First-principles data

Compound; Space group; System; Theory; B-C bond distance at the defect site [angstrom]; net μ_spin [μB]
wurtzite AlN; P63mc; B on Al's site next to C on N's site, charge -1, Cs symmetry; r²SCAN; 1.629; 0